DFT results

Calculations on C12H16N6O10 (space group P-1) with r²SCAN+rVV10 yield a first-neighbor distance r(H–O) of 0.98 Å, a first-neighbor distance r(H–N) of 1.04 Å, a first-neighbor distance r(C–H) of 1.08 Å, a first-neighbor distance r(C–O) of 1.22 Å, a closest N–N contact distance of 1.31 Å and a first-neighbor distance r(C–N) of 1.33 Å.